DFT results

* clean InAs(110), neutral Bi atom on As's site, 1.57 nm² cell: r2SCAN+rVV10 mean length of the Bi atom's bonds to the host (in the top atomic layer) 2.88 Å, mean length of the Bi atom's bonds to the host (in the second atomic layer) 2.84 Å, mean length of the Bi atom's bonds to the host (in the third atomic layer) 2.85 Å, mean length of the Bi atom's bonds to the host (in the fourth atomic layer) 2.82 Å, mean length of the Bi atom's bonds to the host (in the sixth atomic layer) 2.82 Å